Formula & System & Theory & Remark & Result \\
\hline
low-cristobalite SiO2(101) with 4.9 single silanol groups per square nanometre & reaction O-AlMe(OiPr)* + H2O + H2O → O-Al(OH)(OiPr)* + CH4 + H2O (co-reactant's ligand exchange; following O-H* + AlMe2(OiPr) → O-AlMe(OiPr)* + CH4; the grafted Al is bonded to one O and one OH of the surface), in-plane supercell area 1.63 nm² & r²SCAN+rVV10 & - & bond distance of the new Al-O bond in the product state 1.73 Å \\
a-Al2O3 (7.2 OH/nm²) & reaction OH* + phenol → OPh* + H2O, in-plane cell area 1.11 nm² & r²SCAN+rVV10 & one patch of a glass that a learned potential made; other bonds change too; the slab has a lower form & product-state length of the newly formed Al–O bond 1.75 Å \\
OH-terminated β-Ga2O3(010) with 5.8 terminal OH/nm² plus 5.8 bridging OH/nm² & reaction O-H* + AlMe2(OiPr) → O-AlMe(OiPr)* + CH4 (first ligand exchange), in-plane supercell area 1.37 nm² & r²SCAN+rVV10 & - & bond distance of the new Al-O bond in the product state 1.81 Å \\
hydroxylated monoclinic HfO2(-111), with 2.3 terminal OH and 2.3 bridging OH per nm² & reaction O-H* + AlMe2(OiPr) → O-AlMe(OiPr)* + CH4 (first ligand exchange), 1.31 nm² cell & r²SCAN+rVV10 & - & final-state Al–O bond length (new bond) 1.82 Å \\
dimerized silicon (100)-(2×1) whose dimers each carry one hydrogen atom and one OH group, the latter always on the same side of the row & reaction O-H* + AlMe3 → O-AlMe2* + CH4 (first ligand exchange), A_cell = 1.18 nm² & r²SCAN+rVV10 & - & final-state Al–O bond length (new bond) 1.75 Å \\
a-Ta2O5 with 4.7 OH/nm² & reaction O-H* + AlMe3 → O-AlMe2* + CH4 (first ligand exchange), in-plane supercell area 1.27 nm² & r²SCAN+rVV10 & one patch of a glass that a learned potential made & bond distance of the new Al-O bond in the product state 1.85 Å \\